the reaction CH3NC* + O* → CH2NC* + OH* on W(110)
functional: RPBE//rev-vdW-DF2
remark: not checked against measurements
reaction energy with each species adsorbed separately: 1.44 eV

Ni diffusion along the Σ5 (001) twist grain boundary in fcc Cu
functional: DFT (PBEsol)
remark: the same calculation in r2SCAN missed its lab check; may depend on the cell's width
diffusion activation energy along [310], including any defect formation: 1.04 eV
diffusion activation energy along [-130], including any defect formation: 1.04 eV
activation energy in the easiest direction minus the bulk value: -1.34 eV
difference between grain-boundary and bulk activation energies plus segregation energy (lowest-barrier direction): -1.32 eV

atomic Cl on H/Si(110) with a single H bonded to each top Si atom, coverage 0.80 per nm²
functional: r2SCAN+rVV10
remark: a bond of the surface opens
adsorbate charge state from Bader charge analysis (net charge, electron gain negative): -0.78 e
vacuum level shift ΔE_vac due to adsorption: 0.35 eV
size of the Hirshfeld-partitioned spin moment on the adsorbed species: 0.02 Bohr magnetons

hydroxylated α-cristobalite SiO2(101) (4.9 OH/nm², single silanols), etch step (*O)3SiH + HF(g) + H2O(g) → (*O)2SiHF + *OH + H2O(g) (HF breaking the Si-O back bond, with H2O as the proton's relay), 1.63 nm² cell
functional: transition-state theory on r2SCAN+rVV10
remark: this method missed its lab check on barriers; the products lie above the transition state
log10(k/s⁻¹) for barrier crossing from the adsorbed state at 25 °C: -6.5
log10(k/s⁻¹) for barrier crossing from the adsorbed state at 250 °C: 1.2
log10(k/s⁻¹) for barrier crossing from the adsorbed state at 600 °C: 5.3

H3O⁺-promoted hydrolysis of the P-F bond of [PH(O)2-F]⁻ in water, 3 further explicit waters, etchant at 1 mol/L, associative path
functional: ωB97M-V/C-PCM//B3LYP-D4
remark: this method missed its lab check; the change with temperature is unreliable; probably too high, as the hydronium must stay beside the bond
log10 of the Eyring rate constant per bond (s⁻¹) at 80 °C and 1 M etchant: 0.5
log10 of the Eyring rate constant per bond (s⁻¹) at 160 °C and 1 M etchant: 0.9

stepped (000-1) surface of 4H-SiC (bilayer step height), all other surface sites capped by H, reaction NH3(g) → NH2* + H* (dissociative adsorption; NH2 goes to the Si atom and H to the C atom) at an atom of a step's edge and a top atom bonded to it (bare Si and bare C), 2.62 nm² cell
functional: transition-state theory on RPBE//r2SCAN+rVV10
remark: r2SCAN+rVV10 missed its lab check on barriers
common logarithm of the barrier-crossing frequency per free site, in s⁻¹, from the gas at 1 Torr and 1350 °C: 2.9
common logarithm of the barrier-crossing frequency per free site, in s⁻¹, from the gas at 1 Torr and 1600 °C: 2.9
log10(k/s⁻¹) from the adsorbed state at 1100 °C: 11.6
log10(k/s⁻¹) from the adsorbed state at 1350 °C: 11.8
log10(k/s⁻¹) from the adsorbed state at 1600 °C: 12.0

gas-phase DEA channel CF3NF2 + e⁻ → NF2CF2⁻ (rearranged) + F, parent molecule: pentafluoromethylamine
functional: B2GP-PLYP-D3(BJ)//ωB97X-D3(BJ)
remark: not checked against measurements
0 K thermochemical threshold energy: -0.08 eV

Y,Ti-codoped polar orthorhombic (Pca2_1) Hf0.5Zr0.5O2 with Y on 6.25% and Ti on 3.12% of the cation sites and compensating vacancies on 1.56% of the O sites, stress-free, one quasi-random Zr15Hf14Y2TiO63 cell, uniform polarization reversal with oxygen crossing the cation planes, through Pbcm
functional: DFT-LDA
remark: the same calculation in r2SCAN+rVV10 missed its lab check; real films switch at far lower fields
homogeneous-switching coercive field from the path's steepest slope, forward: 16.5 MV/cm
Ec,int from the path's maximum slope, backward direction: 18.1 MV/cm

gaseous MoSF3, name: trifluorosulfidomolybdenum
functional: binary-encounter-Bethe (BEB) theory on Hartree-Fock orbitals with an ωB97M-V threshold
remark: not checked against measurements; Hartree-Fock's electronic state may differ from DFT's
electron-impact ionization rate constant (Maxwellian EEDF, Te = 2 eV): 1.3e-16 m³/s
electron-impact ionization rate constant (Maxwellian EEDF, Te = 3 eV): 1.1e-15 m³/s
electron-impact ionization rate constant (Maxwellian EEDF, Te = 5 eV): 8.1e-15 m³/s
electron-impact ionization rate constant (Maxwellian EEDF, Te = 10 eV): 4.9e-14 m³/s

P substituting for one Al atom in the first layer of the Al(111) surface
functional: rev-vdW-DF2
P height above the topmost atoms of the clean surface: -0.05 Å
off-center displacement of P: 0.80 Å
nearest P–Al separation: 2.41 Å
net Bader charge of P: -1.80 e
maximum host-atom displacement: 0.28 Å

Au substituting for S in free-standing monolayer 2H-MoS2
functional: dielectric-dependent range-separated hybrid r2SCAN
equilibrium charge state at midgap: 0.00 e
maximum stable defect charge q_max: 1 e
most negative stable charge state: -1 e

InGaZnO4 (space group R3m) doped with 3.1×10²¹ cm⁻³ Tl on 25% of the Ga sites, crystal with Ga and Zn in separate layers, periodic array of neutral dopants, at the undoped r2SCAN lattice, no spin-orbit coupling
functional: TASK on r2SCAN geometries
remark: not checked against measurements
no. of free carriers per dopant (host conduction or valence band): 0.00

CuInP2S6-type monolayer of CuInP2Se6 in its polar form, the polar form is taken with its dipole pointing up, doped by two symmetric gates, carriers at 300 K, atoms held fixed, steps are vacuum above minus below, each extrapolated to the plane midway between the outermost atoms
functional: PBEsol with spin-orbit coupling
remark: not checked against measurements
potential step ΔV at 10×10¹³ cm⁻² hole doping: 347.8 mV
potential step ΔV at 3×10¹³ cm⁻² hole doping: 340.2 mV
potential step ΔV at 1×10¹³ cm⁻² hole doping: 325.1 mV
ΔV (undoped): 314.5 mV
potential step at an electron density of 1×10¹³ cm⁻²: 311.8 mV
potential step at an electron density of 3×10¹³ cm⁻²: 308.0 mV

amorphous InGaZnO_x (In/Ga/Zn molar ratio 1/1/4), mean spectrum of 8 random O atoms, defect-free, quenched sample 4, 1 eV broadening, energy scale calibrated to ZnO's measured peak
functional: r2SCAN with half a core hole
remark: not checked against measurements; a learned potential made the glass
O K-edge XAS cross section at the maximum of the sole peak: 1.11 Mb

gas-phase reaction SiH4 → SiH2 + H2
functional: CCSD(T)//PBE0-D3(BJ)
reaction enthalpy change, ΔH_rxn (298 K): 236.6 kJ mol⁻¹

clean C54-TiSi2(001), C atom (bonded to 3 H and C; one of 4 alike) of intact adsorbed SiH2(NEt2)2, coverage 0.64 per nm²
functional: RPBE ΔSCF on r2SCAN+rVV10 geometries
remark: not checked against measurements; the thin slab distorts; the surface is metastable, as it has a lower form; partly dissociated, with a bond stretched by over 18%
core-level C 1s binding-energy shift (relative to C bonded to 3 H and C in gaseous SiH2(NEt2)2, after adding the adsorbate-free surface's work function): -1.48 eV

a-InGaZnO4 at a low density of 5.53 g/cm³, In atom (bonded to 5 O at 2.06 to 2.19 Å), defect-free, quenched sample 8
functional: HSE06 on r2SCAN geometries
remark: such values missed their lab check, which had only other elements; a learned potential made the glass
¹¹⁵In quadrupolar coupling constant C_Q: 219 MHz

zinc blende indium(III) phosphide [#216], substitutional B on the P site (BP)
functional: DD-RSH-CAM
emission FWHM at 300 K for electron capture in charge state -1: 0.26 eV

a-HfO2 (6.7 OH/nm²), tetrakis(tert-butoxo)hafnium adsorbed on a full inhibitor layer of trimethoxy(propyl)silane (bound by Si(nPr)(OMe)3 + H* → SiC5H13O2* + CH4O; 2.5 per nm²), 1.19 nm² cell, gas at 10 Pa
functional: transition-state theory on r2SCAN+rVV10
remark: not checked against measurements; crowded by its periodic images; one patch of a glass that a learned potential made; with estimated vibrations
log10 of the equilibrium site occupancy (fraction of sites) by the intact molecule at 250 °C, neglecting reactions: -9.0

initially bare anatase TiO2(101), after replacing 2.6 O per nm² by S, 1.16 nm² cell
functional: RPBE//r2SCAN+rVV10
modification-induced vacuum level shift, measured against the potential deep inside the slab: 0.44 eV

one Cl atom on free-standing monolayer h-BN with a divacancy
functional: transition-state theory on rev-vdW-DF2 on r2SCAN+rVV10 geometries
remark: not checked against measurements; bonds of the sheet break open; only between two bound sites, not for getting free; leaving the opening costs more; rough, by a factor of ten or more; no tunnelling
common logarithm of the rate per second of passage over the barrier through the sheet, from where it lands, at 25 °C: -1.5
common logarithm of the rate per second of passage over the barrier through the sheet, from where it lands, at 400 °C: 6.3

gas-phase dissociative electron attachment e⁻ + benzotriazole → C6H4N3 (SMILES c1ccc2c(c1)[N]N=N2) + H⁻
functional: r2SCAN-D4//ωB97X-D3(BJ)
remark: not checked against measurements
0 K thermochemical threshold energy: 3.65 eV

polar orthorhombic (Pca21) Hf0.5Zr0.5O2 with Ca on 3.12% of the cation sites and compensating vacancies on 1.56% of the O sites, stress-free, one quasi-random Zr16Hf15CaO63 cell, single domain, axis 1 the long one and 3 along the polarization as counted from fluorite
functional: DFT-LDA
remark: not checked against measurements
C44: 86 GPa
C55: 88 GPa
C66: 123 GPa

gallium- and yttrium-codoped wurtzite AlN, with 8.33% and 8.33% of cation sites occupied, respectively, stress-free, one quasi-random Al40Ga4Y4N48 cell
functional: DFT (PBEsol)
remark: not checked against measurements
cell parameter a: 3.175 Å
lattice constant c: 5.058 Å

hexafluorobutadiene adsorbed on hydroxylated wurtzite ZnO(10-10), with 3.0 terminal OH, 3.0 bridging OH and 3.0 H2O per nm², coverage 0.75 per nm², intact
functional: rev-vdW-DF2//r2SCAN+rVV10
remark: not checked against measurements; at best metastable, as a reacted form is lower in r2SCAN+rVV10
energy of adsorption, negative when adsorption is favorable: -0.39 eV

the gas-phase reaction Hf(NHiPr)(NMe2)3 → HfH(NMe2)3 + HN=CMe2
functional: r2SCAN-D4//PBE0-D3(BJ)
remark: not checked against measurements; the saddle lies below the separated products
enthalpy of activation, ΔH‡, at T = 298 K for one step: 142.5 kJ mol⁻¹

nitrogen-on-oxygen substitutional defect in Ga2O3 (amorphous), at an O site originally bonded to Ga at 1.83 Å, Ga at 1.90 Å, Ga at 1.93 Å
functional: HSE06 (relaxed in HSE06)
remark: a learned potential made the glass; not checked against measurements, and a related check on crystals missed; the RPA puts such levels lower in energy; one site in one model
charge-state transition level (-1/+1) under the CBM: 1.58 eV

the third transition state in the aqueous cleavage of the Si-Si bond of SiH-Si under the dimer of a nine-atom cage cut from Si(100) and capped with H (a cluster model of silicon) by OH⁻, 3 further explicit waters, etchant at 1 mol/L, associative path; at this point: H transfer
functional: B3LYP-D4/C-PCM
length of the Si–Si bond to the leaving group: 3.913 Å
magnitude of the imaginary vibrational frequency: 990 cm⁻¹

the gas-phase dissociative ionization e⁻ + iPrCpH → C8H11 (SMILES C[C](C)C1=CC=CC1) + H⁺ + 2 e⁻, parent molecule: 1-isopropylcyclopentadiene
functional: ωB97M-V//ωB97X-D3(BJ)
0 K thermochemical threshold energy: 16.70 eV

AlN [P63mc], cleavage through a sheet of Be on Al sites in the (10-10) plane, wurtzite structure, 1.62 Be per nm² or 1 per 4 primitive cells of the plane, neutral cell, cut between atomic planes 1.79 Å apart, with Al and N outermost on both sides, with Be on the relaxed surface after cleaving
functional: r2SCAN meta-GGA
remark: may depend on the slab's thickness; may be a surface state
ionization energy from the highest occupied level of the Be-containing surface: 5.64 eV

isolated neutral Al–Nb atom pair, lowest electronic state found, classical scattering by the repulsive part of the potential, Al striking Nb at rest, by laboratory energy
functional: scalar-relativistic r2SCAN
remark: not checked against measurements
nuclear stopping power per unit atomic number density at 129 eV: 170 eV Å²
nuclear stopping power per unit atomic number density at 387 eV: 294 eV Å²
nuclear stopping power per unit atomic number density at 1290 eV: 470 eV Å²
nuclear stopping power per unit atomic number density at 3871 eV: 667 eV Å²

SiO2 on (001) silicon (model 2), Si dangling bond (backed by three Si, a centre of the Pb family) near the interface, 1.1 Å into the Si from interface 1
functional: HSE06 hybrid DFT
remark: one site in one model; this method failed its lab check
(0/-1) charge transition level above the Si VBM: 0.99 eV
trap depth below the Si conduction band, 0/-1 transition: 0.14 eV
E(0/-1) − EV, with EV of amorphous SiO2: 4.75 eV
separation between the amorphous SiO2 conduction-band edge and the 0/-1 trap level, EC − Et: 2.72 eV